HSE predicts that N_O point defect close to the interface of amorphous Al₂O₃ on amorphous In₃GaZn₂O₈ (2.4 Å into the a-In₃GaZn₂O₈ from interface 1) (remark: one site in one model; shallow levels aren't counted; includes a wider rearrangement of the stack; a more oxidized form may be more stable; its depth differs with its charge) has an energetically favored charge state with the Fermi level at the top of the valence band of amorphous In₃GaZn₂O₈ of 5 e and a stable charge q with the Fermi energy at the amorphous In₃GaZn₂O₈ conduction-band edge of -1 e.